First-principles data

## a-InGaZnO4, O atom (bonded to 1 In and 2 Zn; 1.57 Å from the defect) at interstitial H (charge +1; as a hydroxyl; nearest metals Zn at 2.3 Å, Zn at 2.3 Å, Zn at 2.6 Å, Zn at 2.6 Å and In at 2.8 Å)
DFT (r2SCAN) results
remark: such values missed their lab check; a learned potential made the glass
electric quadrupole coupling constant C_Q of the O-17 nucleus: 4.37 MHz
quadrupolar asymmetry: 0.55